Computed values

We ran PBE+D3(BJ) on a neutral W vacancy (VW) (site 2 of 2) in ordered W0.75Mo0.25S2 in P-6m2 (48 atoms per supercell) and found that its mean radial shift ⟨Δr⟩ of the defect's first neighbours (negative if inward) is -0.002 Å and its largest host-atom relaxation distance is 0.077 Å.

When the WMgO4(110) surface in I4_1/amd (film thickness 7.1 Å) is calculated with LDA (remark: doubtful: it includes the strain energy of another functional's geometry), the surface energy γ is 0.90 J/m2.

We ran MACE-MPA-0+D3(BJ) (machine-learned potential) on Ga2Al2SiO8 in C2/m (remark: without LO-TO splitting) and found that its highest phonon wavenumber at q = 0 (without LO–TO splitting) is 846 cm^-1.

When the alpha-cristobalite GeO2(001) surface (film thickness 18.0 Å) is calculated with HSE06@PBE, the VBM depth below vacuum is 9.39 eV.